DFT results

| Compound | Symmetry | System | Theory | Remark | Result |
|---|---|---|---|---|---|
| IGZO (InGaZnO4) | P2/m, no. 10 | Cr incorporated on the Ga sublattice, Ga and Zn ordered in rows, charge 0, spin 3/2, about Cs symmetry, nucleus: Cr with 5 O at 1.90 to 2.04 Å, part of the defect and with the most spin | r²SCAN on HSE06 geometries | - | net spin within the atom's Voronoi cell 2.769 electrons |
| SiClF2* → SiF2* + Cl* on the Si-terminated C54-TiSi2(111) surface | - | - | harmonic transition-state theory on RPBE//rev-vdW-DF2 | the saddle has no imaginary mode on a rigid slab | decadic logarithm of the forward rate coefficient in s⁻¹ at 200 °C 10.2; decadic logarithm of the forward rate coefficient in s⁻¹ at 300 °C 10.7; decadic logarithm of the forward rate coefficient in s⁻¹ at 400 °C 11.0; 300 °C reverse rate constant per site at unit coverages, log10(k/s⁻¹) 12.4 |
| 4H-silicon carbide | - | Ta interstitial, net magnetization 0 μB (q = +1), 1 μB (q = 0) | r²SCAN + one-dimensional multiphonon theory with HSE06 coupling | a lower electronic state was found; from an extrapolated curve; other routes probably dominate; such values missed their lab check badly, and real capture can be far faster | σ_n (direct multiphonon, 300 K, q = +1) 1.2e-14 cm² |
| single Sr atom on free-standing monolayer 1H-MoS2 with a V_MoS3 vacancy complex (one Mo and three neighbouring S, cut from the upper face) | - | landing site when arriving from above | r²SCAN+rVV10 | - | Bader charge of Sr 1.56 e; Sr magnetic moment (Hirshfeld) 0.00 Bohr magnetons; net magnetic moment (spin) 0 Bohr magnetons; minimum Sr–S distance 3.02 Å; minimum Sr–Mo distance 3.26 Å |
| wurtzite AlN doped with 16.7% Lu on the cation sites | - | (0001) film, -1% biaxial strain, one Al40Lu8N48 SQS, lowest-barrier unconstrained switching path found, 48 f.u. | r²SCAN+rVV10 | not checked against measurements | ΔE_sw (switching barrier) 74.8 meV per formula unit |
| the reaction SiF3I* → SiF2I* + F* on Si-terminated NbSi2(10-12) | - | - | rev-vdW-DF2 | not checked against measurements | ΔE_rxn (species adsorbed separately) -0.72 eV |
| F-covered Pt(111) (8.4 F atoms per nm² on the terrace) | - | etch step *PtF3 + *F → PtF4(g) (the Pt is an adatom, and takes F from the terrace), lateral cell area of 1.07 nm² | RPBE//r²SCAN+rVV10 | not checked against measurements; the open-shell product is less sure | desorption energy of the product molecule 0.36 eV; desorption energy of the gaseous product from its lowest adsorbed form found 0.53 eV |
| α-quartz silica | P3_221, no. 154 | P incorporated on the Si sublattice, total magnetic moment 1 μB for q = 0 and 0 μB for q = -1, metastable configuration at q = 0 | HISS | one charge is never the lowest (negative U); such values missed their lab check | energy released on relaxing charge state 0 from the equilibrium geometry of charge state -1 to its own 3.79 eV; energy released on relaxing charge state -1 from the equilibrium geometry of charge state 0 to its own 2.62 eV |
| wurtzite aluminum nitride | P6_3mc, no. 186 | N monovacancy, Q = 0, S = 1/2, point group ~Cs | hybrid DFT (HSE06) | - | total net spin on aluminum atoms 0.72 electrons; total net spin on nitrogen atoms 0.28 electrons |
| a Si dangling bond (backed by two Si and one O) near the interface of HfO2/SiO2 on Si(001) (model 2) | - | 0.6 Å into the Si from interface 4, the lower (001) face of Si against SiO2 | hybrid DFT (HSE06) | one site in one model; this method failed its lab check | ε(0/-1) − E_VBM, Si 1.13 eV; E_c − E(0/-1), Si 0.00 eV; Fermi level above the amorphous HfO2 VBM at which charge states 0 and -1 have equal formation energy 3.87 eV; (0/-1) charge transition level below the CBM of amorphous HfO2 1.69 eV; Fermi level above the amorphous SiO2 VBM at which charge states 0 and -1 have equal formation energy 4.84 eV; (0/-1) charge transition level below the CBM of amorphous SiO2 2.63 eV |
| dissociative attachment process e + Zr(O)H → H + ZrO⁻ in the gas phase | - | - | CCSD(T)//ωB97X-D3(BJ) | not checked against measurements; some of this molecule's thresholds have a large triples correction | thermochemical threshold E_th(0 K) 1.49 eV |
| additional Ru atom dissolved in a-SiC:H (42% H) | - | charge: 0, configurational average over supercells | PBEsol on r²SCAN geometries | not checked against measurements; the glass is a bond-switching model | migration barrier over 10 Å from the lowest-energy site 3.84 eV |
| cleavage of hydrogen from surface-bound SiHOH, with SiOH and H both staying adsorbed, on tetragonal MoSi2(112) terminated by silicon | - | - | rev-vdW-DF2 | - | Si-H bond length in the transition state (breaking bond) 1.56 Å; magnitude of the imaginary vibrational wavenumber at the saddle point, slab kept rigid 69 cm-1; q_ads(TS), net Bader charge -0.10 e; ZPE correction to E_a,fwd -0.04 eV |
| W/α-Al2O3(0001) (single adatom, clean surface) | - | without surface reaction | r²SCAN+rVV10 | this method missed its lab check | E_b = E_slab + E_atom − E_slab+atom 2.24 eV |
| β-silicon nitride | - | H interstitial, total magnetic moment 1 μB for q = 0 and 0 μB for q = -1, metastable configuration at q = 0 | DFT (r2SCAN) | one charge is never the lowest (negative U) | total mass-weighted distortion ΔQ (0/-1) 1.58 amu^½ Å; largest atomic displacement between the 0 and -1 charge states 0.27 Å |
| CHNH2* dissociation to CNH2* + H* at the (111) surface of iridium | - | - | r²SCAN+rVV10//rev-vdW-DF2 | the same calculation in rev-vdW-DF2 missed its lab check | activation energy (E_a) relative to the adsorbed reactant state 0.93 eV |
| polar Pca2₁ phase of ZrO2 with 12.5 cat.% Tm and compensating vacancies on 3.12% of O sites | - | mechanically free, single Zr28Tm4O62 SQS, monodomain, long axis as 1, polarization as 3, sign of P taken from the fluorite reference | DFT (r2SCAN) | not checked against measurements; the polar phase is strongly distorted | C44 48 GPa; C55 62 GPa; C66 77 GPa |
| Gd in place of Al at the 180° domain wall on (10-10) in wurtzite AlN | - | the zigzag inversion boundary IDB*, charge 0, one defect per 93 Å² of wall, wall moving held flat | PBEsol on r²SCAN+rVV10 geometries | not checked against measurements | E_b (wall step through the defect, easier direction) 3.025 eV; ΔE‡ of the domain-wall step through the defect, harder direction 3.131 eV; largest overall uphill energy for the domain wall to get past the defect, easier of the two directions 3.105 eV; overall migration barrier of the domain wall past the defect in the harder direction 3.132 eV; energy barrier for moving the defect-free domain wall over the same wall area 2.868 eV |
| fluorite-type scandium dihydride | Fm-3m, no. 225 | r2SCAN-relaxed structure | LAK + Boltzmann transport with a constant relaxation time | the same calculation in r2SCAN missed its lab check on Hall coefficients for a constant mean free path | ordinary Hall effect (OHE) coefficient at 295 K (weak field, negative for electrons) 0.090 ×10⁻¹⁰ m³/C |
| CdTe | F-43m | in tension along [110], other stresses relaxed | DFT (r2SCAN) | - | energy relative to the unstrained structure at 1% tensile strain 0.4 meV per atom; energy relative to the unstrained structure at 2.5% tensile strain 2.6 meV per atom; energy relative to the unstrained structure at 5% tensile strain 10.1 meV per atom; energy relative to the unstrained structure at 7.5% tensile strain 21.8 meV per atom; energy relative to the unstrained structure at 10% tensile strain 37.0 meV per atom; energy relative to the unstrained structure at 12.5% tensile strain 55.0 meV per atom |
| reaction MoO2(acac)2* → MoO2(CH3C(O)CC(CH3)O)(acac)* + H* on Mo(110) | - | acac: acetylacetonate | harmonic transition-state theory on optB88-vdW//rev-vdW-DF2 | the same calculation in rev-vdW-DF2 missed its lab check on barriers | decadic logarithm of the forward rate coefficient in s⁻¹ at 200 °C 6.9; decadic logarithm of the forward rate coefficient in s⁻¹ at 300 °C 7.9; decadic logarithm of the forward rate coefficient in s⁻¹ at 400 °C 8.7; log10 of the reactive sticking coefficient at 300 °C 0.0 |
| electron-induced heterolysis SiCl(OSiH3) → SiCl⁺ + SiH3O⁻ in the gas phase | - | - | CCSD(T)//ωB97X-D3(BJ) | not checked against measurements | thermochemical threshold E_th(0 K) 9.57 eV |
| Si(100)-(2×1), with one H on each dimer atom | - | etch step (*Si)2(*SiH)SiH + Br2(g) → (*Si)(*SiH)SiHBr + *SiBr (Br2 breaking the Si-Si back bond), 1.18 nm² cell | r²SCAN+rVV10 | not checked against measurements | adsorption energy E_ads prior to reaction, with negative values for exothermic adsorption -0.36 eV; reaction energy relative to the separated reactants -1.18 eV; energy of reaction at the most stable site found, referenced to the separated reactants -1.31 eV |
| O-site N in amorphous In-Ga mixed oxide ([In]:[Ga] = 2:1) | - | on the site of a host O formerly bound to In (2.08 Å), In (2.14 Å), In (2.15 Å) and In (2.40 Å) | hybrid DFT (HSE06) | a learned potential made the glass; not checked against measurements, and a related check on crystals missed; a single hole may be bound too weakly; one site in one model | donor level (+/0) below E_c 1.19 eV; acceptor level (0/-) below E_c 0.61 eV; donor level (+/0) above E_v 1.34 eV; acceptor level (0/-) above E_v 1.92 eV |